Simulation summary

r²SCAN predicts that a Zn atom (bonded to 4 O at 1.91 to 2.09 Å) in amorphous In-Zn oxide (In:Zn = 2:1) (defect-free, quenched sample 2) (remark: such values missed their lab check; a learned potential made the glass) has a ⁶⁷Zn NQCC (C_Q) of 23.9 MHz and a quadrupole asymmetry parameter η of 0.77. RPBE predicts that 3-atom Cu cluster on the Co(0001) surface (lowest in energy among the flat-lying isomers) has a minimum Cu-Cu interatomic distance in the cluster of 2.54 Å, a nearest-neighbor distance to a surface Co atom of 2.47 Å, a net atomic charge summed over the cluster, Bader method of -0.03 e, a m_s of the cluster (Hirshfeld, net) of 0.3 μ_B and an adhesion energy relative to the free cluster frozen in its supported geometry (positive = bound) of 5.05 eV. r2SCAN+rVV10 gives BH₃ on clean C54-TiSi₂(001) (not dissociated, surface concentration 0.64E14 cm-2) (remark: the thin slab distorts; the surface is metastable, as it has a lower form; a bond of the surface opens) a q_ads (Bader, net) of -1.08 e and a ΔΦ of 0.26 eV. HSE06-D3(BJ)//r2SCAN+rVV10 predicts that the reaction Si2H6(g) → SiH3* + SiH3* (dissociative adsorption) at the two atoms of one dimer (bare Si and bare Si) on otherwise H-covered Si(001)-2×1, with one C atom in the nearest like top site that isn't bonded to the site (2.36 nm² cell) (remark: r2SCAN+rVV10 missed its lab check on barriers) has an activation energy with respect to the adsorbed reactant of 0.37 eV, a ΔE‡ measured from the infinitely separated reactants of -0.23 eV, an activation energy for the back reaction of 2.59 eV and an overall reaction barrier, maximum energy rise from any state to a subsequent state of 0.37 eV. LDA on r2SCAN+rVV10 geometries gives an Si_Al + C_N complex at the (101̄0)-plane 180° domain wall in wurtzite AlN (IDB* (zigzag) domain wall, defect charge 0, positions (0.333, 0.667, 0) and (-0.333, 0.333, 0) in units of the non-polar parent lattice vectors, 93 Å² of wall per defect) (remark: not checked against measurements) a defect–domain-wall binding energy (positive = attractive) of 0.055 eV and an energy difference between the two domains (absolute value) of 0.000 eV. r2SCAN with a full core hole predicts that an O atom (neighbours Ga at 1.84 Å (which has 4 O), In at 2.11 Å (5 O), In at 2.21 Å (6 O); 2.57 Å from the defect) at an O vacancy (charge 0; the missing O was bonded to 2 In and 2 Ga; nearest metals Ga at 1.8 Å, In at 1.9 Å, Ga at 2.2 Å, In at 2.7 Å and Ga at 3.3 Å) in amorphous In-Ga-O with In:Ga = 3:1 (smeared by 1 eV, energy axis anchored to the peak position measured for ZnO) (remark: such values missed their lab check; a learned potential made the glass; it may ionize in a larger cell) has an oxygen K-edge XAS onset (0.25 Mb cross-section threshold) of 531.69 eV, an absorption-weighted mean photon energy ⟨E⟩ at the O K edge from 528 to 548 eV of 538.50 eV, a X-ray absorption peak energy E_p (O K edge, 1st of 3 peaks) of 533.2 eV, an E_peak (O K-edge XAS, 2nd of 3 peaks) of 537.8 eV and an O K-edge photoabsorption peak location (no. 3 of 3) of 542.3 eV. a collision-limit estimate on CCSD(T)//PBE0-D3(BJ) gives the gas-phase reaction GeMe3Br → GeMe2Br + Me (remark: not checked against measurements) an upper-bound log10 k(p→∞) at 200 °C, with k in s⁻¹ of -18.2, an upper-bound log10 k(p→∞) at 300 °C, with k in s⁻¹ of -11.7 and an upper-bound log10 k(p→∞) at 400 °C, with k in s⁻¹ of -7.2. r²SCAN gives a Zn atom (bonded to 4 O; 2.92 Å from the defect) at interstitial H (charge -1; as H on metal; nearest metals In at 1.8 Å, Ga at 2.7 Å, Ga at 2.7 Å, Zn at 2.8 Å and Zn at 2.9 Å) in amorphous In-Ga-Zn oxide (In:Ga:Zn = 1:3:2) (remark: not checked against measurements; a learned potential made the glass; usually not the lowest form at this charge; without the cell's charged background, about 0.2 eV higher per unit of positive charge; with the core hole its sign may differ) a Zn 1s binding energy shift without final-state effects, relative to the Zn average in the defect-free film of 0.21 eV and a defect-induced initial-state shift in the Zn 1s binding energy of the same atom of 0.06 eV. HSE06 on r2SCAN geometries predicts that a Zn atom (bonded to 5 O at 1.92 to 2.23 Å) in low-density amorphous InGaZnO₄ (5.53 g/cm³) (quenched, defect-free, sample ID 2) (remark: such values missed their lab check; a learned potential made the glass) has a ⁶⁷Zn NQCC (C_Q) of -28.9 MHz. r²SCAN predicts that a Ta dopant on a Ce site in ceria (CeO₂) (remark: this charge state isn't settled) has a net atomic charge of Ta from Bader analysis, defect charge state +2 of 3.01 e. ωB97M-V//ωB97X-D3(BJ) predicts that the gas-phase dissociative electron attachment e⁻ + AlMe(SMe) → AlMe + SMe⁻ (remark: not checked against measurements) has a thermodynamic energy threshold E_thr at 0 K of 0.38 eV. rev-vdW-DF2 predicts that the band of the Mo-O stretch of O bonded to Al and Mo (one mode per cell) at the reacting site before the step O-H* + O-MoF5* → (O)2MoF4* + HF (earlier: MoF6 binds at O-H and loses F as HF) on surface-hydroxylated α-Al₂O₃(0001) with bridge-bonded OH at an areal density of 15.3 nm⁻² (in-plane cell area of 1.4 nm²) (remark: such values missed their lab check in r2SCAN+rVV10) has a harmonic frequency of 839 cm⁻¹. HSE06-D3//r2SCAN+rVV10 predicts that HCOOH adsorbed on α-cristobalite SiO2(101) with 4.9 single silanols per nm² (coverage 0.61 per nm², intact) (remark: the same calculation in r2SCAN+rVV10 missed its lab check) has an E_ads (negative for stable adsorption) of -0.85 eV. PBEsol ΔSCF on r2SCAN+rVV10 geometries gives a C atom (bonded to 2 H and 2 C; one of 2 alike) of intact adsorbed tricarbonyl(1,3-cyclohexadiene)ruthenium on bare Cu(111) surface (adsorbed at a surface density of 1.14 × 10¹⁴ per cm²) (remark: not checked against measurements; at best metastable, as a reacted form is lower; the hole is probably overscreened in this small cell; a charge-transfer final state, so the main line may lie higher) a core-level C 1s binding-energy shift (relative to C bonded to 2 H and 2 C in gaseous Ru(chd)(CO)3, after adding the adsorbate-free surface's work function) of -0.45 eV. optB88-vdW//r2SCAN+rVV10 predicts that the reaction butanal → C4H7O* + H* (as an enolate) on Cu₂O(100) with 5.6 bridging OH per 100 Å² (model for the native oxide on copper) (A = 1.43 nm² per cell) (remark: not checked against measurements) has a reaction energy before product desorption, relative to the separated reactants, with the surface annealed of -0.41 eV. scalar-relativistic r2SCAN gives the isolated neutral Ge–Kr diatomic system (for the lowest-energy unrestricted determinant found) a net number of unpaired electrons at 0.25 Å of 2, a net number of unpaired electrons at 0.3 Å of 0.00, a net number of unpaired electrons at 0.35 Å of 0.00, a net number of unpaired electrons at 0.4 Å of 0.00, a net number of unpaired electrons at 0.45 Å of 0.00 and a net number of unpaired electrons at 0.5 Å of 0.00. r2SCAN with a full core hole predicts that an O atom (of a hydroxyl; neighbours In at 2.16 Å (which has 6 O), In at 2.17 Å (6 O), In at 2.38 Å (5 O); H at 1.003 Å; 1.0 Å from the defect) at interstitial H (charge +1; as a hydroxyl; nearest metals Zn at 2.4 Å, In at 2.7 Å, In at 2.9 Å, In at 2.9 Å and In at 2.9 Å) in amorphous 5:1:3 indium-gallium-zinc oxide (smeared by 1 eV, energy axis anchored to the peak position measured for ZnO) (remark: such values missed their lab check; a learned potential made the glass; includes a lasting rearrangement of the glass) has an oxygen K-edge XAS onset (0.25 Mb cross-section threshold) of 532.94 eV, an absorption-weighted mean photon energy ⟨E⟩ at the O K edge from 528 to 548 eV of 539.73 eV, a X-ray absorption peak energy E_p (O K edge, 1st of 3 peaks) of 534.1 eV, an E_peak (O K-edge XAS, 2nd of 3 peaks) of 540.1 eV and an O K-edge photoabsorption peak location (no. 3 of 3) of 546.9 eV. r2SCAN-D4/SMD//B3LYP-D4 predicts that the aqueous oxidation of the Si-Si bond of Si(OSiH3)(SiH3)(OH)-SiH3 (a cluster model of silicon with oxygen) by peracetic acid (3 further explicit waters, etchant at 1 mol/L, multistep oxidation) (remark: this method missed its lab check) has a Gibbs free energy barrier at 25 °C (largest rise from the reactants or any preceding minimum) of 53.8 kJ/mol and a base-10 logarithm of the per-bond Eyring rate in s⁻¹ at 25 °C and an etchant concentration of 1 mol L⁻¹ of 3.4. r2SCAN+rVV10 predicts that the reaction C4H10O3P* + H2O → BuPO3H2 + OH* at a full inhibitor layer of butylphosphonic acid (bound by BuPO3H2 → PC4H10O3* + ½ H2; 5.4 per nm²) on bare W(110) (1.48 nm² cell) has an atoms-in-molecules (AIM) charge of the reacting H atom at the transition state of 0.65 e. HSE06 on r2SCAN+rVV10 geometries gives Pca2₁ Hf₀.₅Zr₀.₅O₂ with 6.25% Gd on cation sites, compensated by vacancies on 1.56% of O sites ((001) film, -2% biaxial strain, one Hf₁₅Zr₁₅Gd₂O₆₃ SQS, lowest-barrier unconstrained switching path found, 32 f.u.) (remark: not checked against measurements; the path passes a structure below both polar states) a ΔE_sw (switching barrier) of 30.7 meV per formula unit. optB88-vdW//rev-vdW-DF2 gives Ru(cyclo[CCHCHCHCHCH])(chd) adsorbed on Ru(0001) precovered with 2.5 CN per nm² (1.59 nm² cell, chd: 1,3-cyclohexadiene) (remark: the same calculation in rev-vdW-DF2 missed its lab check on clean surfaces) a formation energy, ΔE_form, using solid Ru, CH₄ gas and H₂ gas as references of 9.49 eV and a shift in adsorption energy vs. the clean surface (positive if weaker) of -0.71 eV. r2SCAN+rVV10 predicts that the reaction Si-H + HF → Si-F + H2 of one molecule with one Si-H bond in amorphous hydrogenated silicon carbonitride (a-SiCN:H) containing 39 at.% hydrogen (Si₃₆N₂₂C₂₈H₅₄ model) (for a single site chosen for its low-energy transition state, bond length 1.49 Å, the Si under attack bound to 1 H, 2 N and 1 C and the departing H to 1 Si) (remark: not checked against measurements; the glass is a bond-switching model) has a pre-reaction complex (PRC) formation energy from the free gas molecule and the empty glass host of -0.41 eV. rev-vdW-DF2 with spin-orbit coupling gives the polar AbA BcB configuration of parallel bilayer MoSe₂ (at 2 GPa vertical pressure, sites listed from the bottom up, capitals for anions) (remark: not checked against measurements) a splitting between the two highest valence bands at K of 90 meV and an avg. ESP at upper-layer atoms minus avg. ESP at lower-layer atoms of -75.2 mV. rev-vdW-DF2 gives CH₃O on Ir(111) (in-plane cell area 1.03 nm²) a mean formation energy per adsorbate at 8.7 per nm², referenced to CH₄(g), H₂O(g) and H₂(g) of 1.29 eV, a mean formation energy per adsorbate at 9.7 per nm², referenced to CH₄(g), H₂O(g) and H₂(g) of 1.43 eV and a mean formation energy per adsorbate at 10.7 per nm², referenced to CH₄(g), H₂O(g) and H₂(g) of 1.57 eV. r2SCAN+SOC predicts that A15 Nb₃Sb (relaxed using the r2SCAN functional) has a v_F (Fermi-surface average) of 3.51 ×10⁵ m/s. DD-PBE0 on HSE06 geometries predicts that a La dopant on a Hf site in monoclinic HfO₂ (charge 0, spin 1/2, about C1 symmetry, nucleus: Hf with 7 O at 2.02 to 2.46 Å, 2.04 Å from the atom with the most spin) has a spin density integrated over the atom's Voronoi cell of -0.014 electrons. optB88-vdW//rev-vdW-DF2 predicts that the reaction Si2Cl6* → SiCl2SiCl3* + Cl* on Si-terminated NiSi2(111) (remark: not checked against measurements) has an energy change of the surface reaction, each species adsorbed on its own of -1.06 eV. r²SCAN predicts that an N dangling bond (backed by two Si) with added H near the interface of Si3N4 on Si(001) (0.6 Å into the amorphous Si3N4 from interface 2) (remark: one site in one model; this method missed its lab check) has a d(N-H), q = 0 of 1.016 Å, a harmonic N-H stretch wavenumber, charge state 0 of 3323 cm⁻¹, an anharmonic N–H stretching frequency, charge state 0 of 3080 cm⁻¹, a harmonic N–deuterium stretch wavenumber, q = 0 of 2428 cm⁻¹ and an anharmonically corrected N-D stretch wavenumber for charge state 0 of 2299 cm⁻¹. RPBE//r2SCAN+rVV10 predicts that the etch reaction GaF3(s) + C2H6(g) → GaF2(C2H5)(g) + HF(g) of bulk crystalline GaF₃ (R-3c) (remark: only r2SCAN+rVV10 has a lab check's verdict) has an overall energy of reaction per atom etched of 1.69 eV. r²SCAN predicts that a Ga atom (bonded to 4 O; to 5 O without the defect; 1.90 Å from the defect) at an O vacancy (charge +2; the missing O was bonded to 1 In, 1 Ga and 1 Zn; nearest metals Ga at 1.9 Å, In at 2.1 Å, Zn at 2.3 Å, Zn at 3.2 Å and Zn at 3.3 Å) in amorphous 1:1:4 indium-gallium-zinc oxide (remark: such values missed their lab check; a learned potential made the glass; includes a lasting rearrangement of the glass) has a ⁷¹Ga quadrupole coupling C_Q (eQV_zz/h) of -11.1 MHz and a quadrupole asymmetry parameter η of 0.40. PBE0-D3(BJ)//ωB97X-D3(BJ) predicts that the gas-phase dissociative electron attachment e⁻ + CH2NHMe → CH2=NH + CH3⁻ (parent molecule: methylaminomethyl radical) (remark: not checked against measurements) has a thermodynamic energy threshold E_thr at 0 K of 1.12 eV. HSE06 ΔSCF on r2SCAN geometries predicts that a Zn atom (neighbours O at 1.94, 1.98, 1.99 and 2.08 Å; nearest metal Zn at 2.69 Å) in amorphous In-Zn oxide (In:Zn = 1:3) (defect-free, quenched sample 4) (remark: not checked against measurements; a learned potential made the glass) has a Zn 2p core-level binding energy shift relative to the Zn average in the defect-free film of -0.13 eV.